{"compound": "zinc blende InP", "system": "Nb_In, neutral, 2 unpaired electrons", "method": "r2SCAN meta-GGA", "distance from Nb to P (the 4 nearest P) [Å]": 2.48, "stretching force constant between Nb and P (the 4 nearest P) [eV/Å²]": 7.3}